Formula, Symmetry, Functional, Remark, Formation enthalpy [eV atom⁻¹]
NaLiAgAs, F-43m, PBEsol+D3(BJ), -, -0.39
K2LiScI3Br3, Cm, GGA-PBEsol, -, -1.68
BeMg3SeTe3, Cm, PET-OMat-S (machine-learned potential), -, -0.79
RuPdSi2, Pmc21, HSE, -, -0.78
Y2Mn3FeAl4C2, Fmmm, LDA, doubtful: it includes the strain energy of another functional's geometry, -0.41
Sr2SnF8, C2/m, HSE, -, -3.43
LiMgPtAs, F-43m, PET-MAD-S 1.6 (machine-learned potential), -, -0.64
HfTi3, Cmcm, r²SCAN, -, 0.03